With a mean-field microkinetic model on rev-vdW-DF2 (worse than guessing on published processes), we obtain for thermal ALD of Ni2Si on Ni-terminated δ-Ni2Si(100) (axes b < a < c) from Ni(EtCp)2, then Si2H6 (doses: 10 Pa for 2 s then 100 Pa for 10 s, with 5 s purges) (remark: this model missed its lab check; growth from the precursor alone may be false; the model has no sink for the precursor's carbon, so any that stays limits growth; saturation is unsure, as dense layers rebuild the surface; no growth of Ni2Si, with solid C favoured; that may be false, as this functional puts deposition too far uphill) a net Ni growth per cycle (100 °C) of 0.00 atoms/nm² and a net Si growth per cycle (100 °C) of 0.0079 atoms/nm².
Calculations on thermal ABC-type ALD of NiSi$_{2}$ (A = Ni(CH$_{2}$CHCH$_{2}$)$_{2}$, B = SiH$_{4}$, C = H$_{2}$) on Si-terminated NiSi$_{2}$(111) (doses: 10 Pa for 2 s then 100 Pa for 10 s then 100 Pa for 10 s, with 5 s purges) with a mean-field microkinetic model on r²SCAN+rVV10//rev-vdW-DF2 (worse than guessing on published processes) (remark: this model missed its lab check; growth from the precursor alone may be false; the model has no sink for the precursor's carbon, so any that stays limits growth; saturation is unsure, as dense layers rebuild the surface; self-limited growth, off the film's composition, with solid C favoured) yield a net Ni growth per cycle (200 °C) of 1.0 atoms/nm² and a net Si growth per cycle (200 °C) of 0.38 atoms/nm².